First-principles data

Na2CaBr4 (I4/mmm) by rMS-RPBEl => formation energy -1.68 eV/atom